DFT results

According to PBE0-D3(BJ)//ωB97X-D3(BJ), the electron-impact fragmentation of SOF2 gas into the cation SOF⁺ and the atomic anion F⁻ (remark: not checked against measurements) has a thermodynamic energy threshold E_thr at 0 K of 10.62 eV.
According to HISS, the •Si≡Si_2Ge defect in the near-interface region of nitrided SiO2 on Si-lattice-matched strained Si0.75Ge0.25(110) (0.7 Å into the Si0.75Ge0.25 from interface 1, Fermi level at the VBM of Si0.75Ge0.25, against H2 molecules) (remark: one site in one model; not checked against measurements) has a formation energy in charge state +1, referenced to the H-passivated site of 1.28 eV, a formation energy in charge state 0, referenced to the H-passivated site of 1.23 eV and a formation energy in charge state -1, referenced to the H-passivated site of 2.24 eV.
According to r2SCAN meta-GGA, one impact of a neutral 25 eV Ar atom on Si(100)-(2×1) surface with all dimers doubly occupied by Cl (one per dimer atom) (incident along the normal, aimed at a point 0.1 Å from the highest Si atom, on a line that passes 0.75 Å from Cl 1.9 Å above the top and 0.10 Å from Si at the top, slab at 0 K) (remark: not checked against measurements; a longer run might end differently; one trajectory, not a mean; too near zero to tell its sign) has a reaction energy for initial slab + free projectile → relaxed slab + outgoing species at rest of -0.01 eV.
At the transition-state theory on r²SCAN+rVV10 level, the reaction [CH2O]* + Mo(NtBu)2(NMe2)2 → NMe2* + [CH2O]Mo(NtBu)2(NMe2)* (Mo(NtBu)2(NMe2)2 = bis(tert-butylimido)bis(dimethylamido)molybdenum) at a full inhibitor layer of trimethoxy(propyl)silane (bound by Si(nPr)(OMe)3 → SiC5H13O2* + CH2O* + ½ H2; 2.0 per nm²) on clean (110) surface of tungsten (1.48 nm² supercell, gas pressure 10 Pa) (remark: not checked against measurements; an unconfirmed saddle; the product can fall back, so it assumes a further step that takes 1 s; with estimated vibrations) shows a log₁₀ of the net reaction rate per surface site (s⁻¹) at 150 °C, side reactions ignored of -31.3, a log₁₀ of the net reaction rate per surface site (s⁻¹) at 250 °C, side reactions ignored of -29.1 and a log₁₀ of the net reaction rate per surface site (s⁻¹) at 350 °C, side reactions ignored of -27.5.
According to ωB97M-V//ωB97X-D3(BJ), the product complex (PC) for the ligand exchange InF3(g) + AlH(CH3)2(g) → InHF2(g) + Al(CH3)2F(g) (multiplicity: singlet) (remark: not checked against measurements) has a H(298 K) − ΣH(free reactants, 298 K) of -374.9 kJ mol⁻¹.
According to ωB97M-V/SMD//B3LYP-D4, the aqueous oxidation of the Si-Si bond of Si(OH)-Si under the dimer of a nine-atom cage cut from Si(100) and capped with H (a cluster model of silicon) by H2O2 (3 further explicit waters, etchant at 1 mol/L, multistep oxidation) (remark: this method missed its lab check) has a G_rel of the reactant complex (RC) at 25 °C, with the infinitely separated reactants set to zero of 19.6 kJ mol⁻¹, an activation free energy ΔG‡ from the isolated reactants to TS1 at 25 °C (H transfer with formation of the Si-O bond) of 75.9 kJ mol⁻¹, a relative Gibbs energy of the intermediate adduct (25 °C, separated reactants taken as zero) of 73.1 kJ mol⁻¹, a ΔG(isolated reactants → TS2) at 25 °C (Si-O formation, Si-Si and O-O cleavage and 3 H transfers in TS2) of 90.1 kJ mol⁻¹ and a Gibbs free energy change from the separated reactants to the product complex at 25 °C of -489.0 kJ mol⁻¹.
According to ωB97M(2)//PBE0-D3(BJ), the gas-phase reaction PH2 → PH + H has a BDE_298 of 320.6 kJ mol⁻¹.
According to r2SCAN meta-GGA, W interstitial in a-Ru72B28 (seeded in the largest open-volume sites and relaxed, site-averaged) (remark: a learned potential made the glass) has a W Bader charge in the transition state for the lowest-barrier migration hop of 0.99 e, a V_Bader(W) at the lowest-barrier saddle point of 13.2 Å3, a magnetic moment of W at the saddle point of the lowest-barrier hop of 0.0 Bohr magnetons and a distance between W and the closest neighboring atom at the saddle point of the lowest-barrier jump of 2.35 Å.
At the ωB97M-V/SMD//B3LYP-D4 level, the breaking of the In-As bond in a cluster model of InAs, InCl2(H2O)-AsH2, on reaction with H3PO4 in the aqueous phase (with 3 extra explicit water molecules and 1 M etchant, route where the new group first attaches to the metal) (remark: this method missed its lab check; includes the metal's uptake of water; the metal may hold too few waters) shows a ΔEel(separated reactants → reactant complex) of -53.6 kJ mol⁻¹, a TS1 electronic energy relative to the free reactants (In-O bond forms) of -44.5 kJ mol⁻¹, a ΔEel(INT1, bond intact, new non-aqua ligand on the metal) vs. separated reactants of -59.3 kJ mol⁻¹, a ΔE_elec of the H-transfer transition state TS2 vs. separated reactants of 0.1 kJ mol⁻¹, an electronic energy of the second reaction intermediate referenced to the free reactants (before bond cleavage, metal bearing a new non-water ligand) of -62.7 kJ mol⁻¹ and a ΔEel of the In–As bond-breaking transition state TS3 vs. separated reactants of -36.3 kJ mol⁻¹.
At the LDA on r²SCAN+rVV10 geometries level, a Pca2_1 HfO2 (100) slab in vacuum (6 cation layers) (1 by 2 cell, nothing adsorbed on either side, c is the polar direction) (remark: not checked against measurements) shows a surface energy (mean of both faces) of 1.91 J/m2, a ΔE vs. bulk monoclinic (P21/c) of 550.8 meV per cation, an energy of the parent bulk crystal relative to the bulk monoclinic (P21/c) phase of 48.6 meV per cation and a size of the vacuum-level shift from one face to the other of 0.00 eV.
According to a collision-limit estimate on CCSD(T)//PBE0-D3(BJ), the gas-phase reaction SbI2 → SbI + I (remark: not checked against measurements) has a log10 of the upper-bound first-order rate constant (s⁻¹) in the high-pressure limit at 200 °C of -6.0, a log10 of the upper-bound first-order rate constant (s⁻¹) in the high-pressure limit at 300 °C of -2.3 and a log10 of the upper-bound first-order rate constant (s⁻¹) in the high-pressure limit at 400 °C of 0.3.
According to RPBE, an isolated Ru adatom on Co(0001) with 25% Cu in the top layer (remark: not checked against measurements; the added element's arrangement is assumed) has an Ed (hopping, easiest direction) of 0.607 eV.